| crystal | space group | functional | result |
|---|---|---|---|
| Fe2MnO6Tc | R32, #155 | r2SCAN+U | density 5.61 g/cm³; energy above competing phases 47 meV/atom |
| As3Ca3Ga | Cmce, #64 | r2SCAN+rVV10 | volume 25 Å³/atom |
| AsBa2Ca3Sb3 | P6_3/mcm, #193 | r²SCAN | volume 35 Å³/atom |
| NaSbZn | P6_3mc, #186 | PBE | density 4.33 g/cm³; energy above competing phases 8 meV/atom; cohesive energy 1.94 eV/atom |